Calculated properties

Q: What does phonons alone in PBEsol, at 300 K give for ThPtGa [#189]?
A: The electronic mean free path ℓ at T = 300 K is 8.6 nm.

Q: What does phonons alone in r2SCAN, at 300 K give for ScWTcOs [#51]?
A: The electronic mean free path ℓ at T = 300 K is 33.9 nm.

Task: estimate the phonons alone in PBEsol, at 300 K result for RhIrB2 [P-6m2].
Answer: electronic mean free path ℓ at T = 300 K 27.8 nm

Task: estimate the phonons alone in PBEsol, at 300 K result for YPaPt4 [#107].
Answer: electronic mean free path ℓ at T = 300 K 15.7 nm

Q: What does phonons alone in PBEsol, at 300 K give for L12 Zr3Al?
A: The electronic mean free path ℓ at T = 300 K is 4.8 nm.

Q: What does phonons alone in PBEsol, at 300 K give for CaZnGe [P63/mmc]?
A: The electronic mean free path ℓ at T = 300 K is 22.7 nm.

Task: estimate the phonons alone in PBEsol, at 300 K result for ZrCuSn [P63mc].
Answer: electronic mean free path ℓ at T = 300 K 5.7 nm

Q: What does phonons alone in PBEsol, at 300 K give for Ca5N [P-3m1]?
A: The electronic mean free path ℓ at T = 300 K is 17.2 nm.